Q: What does DFT-PBEsol give for a neutral missing Bi atom in cubic LaNiBi [F-43m] (pure-element reservoirs, 24-atom supercell)?
A: The E_f is 3.5 eV.

Q: What does DFT-PBEsol give for the neutral S self-interstitial in monoclinic LaScNiS3 [P21/m] (pure-element reservoirs, 24-atom supercell)?
A: The E_f is 0.4 eV.

Q: What does DFT (LDA) give for neutral O in an interstitial position in tetragonal BaCuGa3 [I4mm] (pure-element reservoirs, 25-atom supercell) (remark: doubtful: it includes the strain energy of another functional's geometry)?
A: The E_f is -3.1 eV.

Q: What does hybrid DFT (HSE06) give for a neutral missing La atom (site 1 of 5) in tetragonal MgLa12In3 [P4/mmm] (pure-element reservoirs, 32-atom supercell) (remark: doubtful: it includes the strain energy of another functional's geometry)?
A: The E_f is 0.7 eV.

Task: estimate the DFT (r2SCAN) result for a neutral missing Co atom in monoclinic InCoTiS3 [P21/m] (pure-element reservoirs, 36-atom supercell).
Answer: E_f 0.4 eV

Task: estimate the hybrid DFT (HSE06) result for a neutral missing Ta atom in trigonal TiTaGe [P31m] (pure-element reservoirs, 27-atom supercell) (remark: doubtful: it includes the strain energy of another functional's geometry).
Answer: E_f 2.2 eV

Task: estimate the MACE-MPA-0 (machine-learned potential) result for a neutral Pt-on-Al antisite defect (site 2 of 3) in tetragonal Sr2Pt3PdAl4 [P-4m2] (pure-element reservoirs, 30-atom supercell).
Answer: E_f 0.8 eV

Task: estimate the TPSS result for a neutral missing N atom (next to 3 Ga and 3 In) in rhombohedral In3GaN4 [R-3m] (pure-element reservoirs, 32-atom supercell) (remark: doubtful: it includes the strain energy of another functional's geometry).
Answer: E_f 1.2 eV

Q: What does PET-OMat-S (machine-learned potential) give for a neutral missing Ag atom (site 3 of 3) in monoclinic Ag6Zn6Sn [C2/m] (pure-element reservoirs, 26-atom supercell)?
A: The E_f is 0.6 eV.

Task: estimate the rev-vdW-DF2 result for a neutral missing Pt atom (next to 1 Pt and 4 Sb) in monoclinic BaPt2Sb2 [C2/m] (pure-element reservoirs, 40-atom supercell) (remark: doubtful: it includes the strain energy of another functional's geometry).
Answer: E_f 0.4 eV

Task: estimate the hybrid DFT (HSE06) result for a neutral O interstitial in Sr2Au2Al [Fdd2] (30-atom cell, from the pure elements) (remark: doubtful: it includes the strain energy of another functional's geometry).
Answer: E_f -4.7 eV

Task: estimate the PET-OMat-S (machine-learned potential) result for a neutral missing Zn atom (next to 2 Ni and 9 Zn) in orthorhombic NiZn6 [Cmcm] (28-atom simulation cell, Ni-rich chemical potentials).
Answer: E_f 0.7 eV